rhombohedral TaNbV2O6 (space group R3, rhombohedral) by r2SCAN+U => electron effective mass in the ab plane 5.6 m0, conduction-band effective mass along c 2.5 m0